DFT results

At the r2SCAN+U+rVV10 level, FeO(OH)·H₂O (No. 36) shows a volume of 8.1 Å³ per atom. According to r2SCAN, NbMn₄P₅ (No. 187) has a shear modulus of 84 GPa and a Young's modulus of 195 GPa. According to HSE06, Bi₂Mn₂O₃Se₂ (No. 139) has a largest atomic moment of 3.93 μB, a magnetisation of 0.00 T and a lead of parallel spins over the best other order of -188 meV per magnetic atom. According to r2SCAN+rVV10, BiSc₂AlTe₅ (No. 6) has a formation energy of -0.93 eV per atom.